Calculated properties

Within GGA-PBEsol, fluorine at the Σ5 (001) twist grain boundary in face-centered cubic iridium (solute coverage of one atom per 0.74 nm²) (remark: the same calculation in r2SCAN missed its lab check) is found to have a segregation energy at the most stable site, relative to a substitutional site in bulk Ir (negative = favorable segregation) of -1.52 eV.